DFT results

ethanol vapor adsorbed on unpassivated Ni(100), associative (non-dissociative) adsorption at 1.04 nm⁻² | r2SCAN+rVV10 | min. d(O–Ni), adsorbate O to surface Ni 2.11 angstrom | largest change in C-O bond length on adsorption 0.043 angstrom | largest change in O-H bond length on adsorption 0.013 angstrom